## monoclinic zirconia, Ge_Zr-Nb_Zr associate, charge -2, spin 1/2, about C1 symmetry, nucleus: Zr with 7 O at 2.05 to 2.28 Å, 3.42 Å from the atom with the most spin
DFT-HSE06 results
remark: hardly checked against measurements for such a metal; the isotropic part lacks core polarization
anisotropic component (A∥ − A_iso)/2 of the ⁹¹Zr hyperfine tensor: -0.52 MHz